## Re2SSe2Te [P-1]
HSE06+D3 results
computed direct gap E_g,dir: 1.636 eV

## TaSiC2 [P-4m2]
optB88-vdW results
DOS within ~0.4 eV of E_F: 0.277 states/eV per atom

## Na2O6TeZr [No. 148], In atom occupying a Zr lattice site, substituted fraction x = 1/4
MGGAC results
total magnetization of the cell: 0.993 Bohr magnetons
maximum local spin moment: 0.072 Bohr magnetons

## AlGa7N5P3 [No. 156]
hybrid DFT (HSE06) results
DOS within ~0.4 eV of E_F: 0.026 states/eV per atom

## Bi2Sb4SeTe8 [No. 12]
HSEsol results
average electron effective mass: 0.11 mₑ

## Hf2TaSi2, (100) film, about 14 Å thick (on the ordered crystal's own axes), with Ti for the outermost Hf
hybrid DFT (HSE06) results
remark: doubtful
vacuum work function: 4.19 eV

## Cl6Cs2NaTi [No. 225], (110) surface, 10.9-Å-thick slab
DFT (LDA) results
total magnetic moment per atom: 0.10 μ_B/atom

## AuGa3Ni4 [No. 123], neutral Au-on-Ni antisite defect, 32-atom supercell, referenced to the pure elements
DFT (r2SCAN) results
energy of formation: 1.12 eV

## BiBrI2 [No. 1]
DFT (LDA) results
volume per atom: 37.1 Å³/atom

## In3S2Te2 [No. 2]
mBEEF results
DOS within ~0.4 eV of E_F: 0.230 states/eV per atom

## Cu2PdSc8 [No. 12], (110) surface, 13.4-Å-thick slab
DFT (r2SCAN) results
DOS within ~0.2 eV of E_F: 1.151 states/eV per atom

## BrIPb [No. 166], neutral interstitial Cu atom, supercell size: 24 atoms
HSE06+D3(BJ) results
computed largest energy gap near the Fermi level: 2.870 eV
computed energy gap between occupied and unoccupied states: 0.000 eV

## ordered In0.5Ga0.25Al0.25Te [No. 121], Cd atom occupying an In lattice site, substituted fraction x = 1/8
SevenNet-l3i5 (machine-learned potential) results
remark: doubtful: the cell's symmetry or starting geometry may have kept it from a lower structure
substitution energy: 0.38 eV

## CoPtF6 [P-31c], neutral Co interstitial, 48-atom cell
DFT (r2SCAN) results
total magnetization of the cell: 19 Bohr magnetons
maximum local spin moment: 2.694 Bohr magnetons

## LaPdSn [P-62m], (10-10) surface, 19.7 Å film
rev-vdW-DF2 results
vacuum work function: 2.94 eV

## Co5Fe3Ni2 [No. 8]
MACE-MPA-0 (machine-learned potential) results
ΔE_f: 0.02 eV per atom